First-principles data

Within GGA-PBE, the CH$_{2}$-bridged Si dimer with one Cl on each Si atom is found to have a strain and steric energy of 1.10 eV per dimer and an ionisation potential of 5.47 eV.

Within r2SCAN meta-GGA, rhombohedral LaAuAl$_{4}$Ge$_{2}$ in R$\bar{3}$m, #166 is found to have a mass density of 5.87 g cm⁻³, a signed distance to the hull of all other phases (positive above) of -12 meV/atom, a cohesive energy (E$_{coh}$) of 4.23 eV/atom and a total DOS at the Fermi energy of 0.20 per eV per atom.

Within RPBE, the (001) surface of Zr3Co2RuSb3 in I-4m2 is found to have a carbon adsorption energy calculated with the RPBE functional of 3.18 eV, a ΔE$_{ads}$(CH$_{3}$) at the RPBE level of 0.26 eV and a RPBE ΔΔE_ads (C − CH$_{3}$) of 2.92 eV.

Within r2SCAN meta-GGA, B2 YMg is found to have a calculated band gap of 0.00 eV.